DFT results

When GaSc2N3 (Cmcm) (biaxially strained by -1.5% in the (100) plane) is calculated with PBEsol, the energy relative to the unstrained cell is 4.605 meV/atom and the mean in-plane stress, positive in tension is -3.802 GPa.
When hexagonal chromium disilicide (biaxially strained by +0.75% in the (0001) plane) is calculated with r2SCAN, the energy relative to the unstrained cell is 1.868 meV/atom and the mean in-plane stress, positive in tension is 3.390 GPa.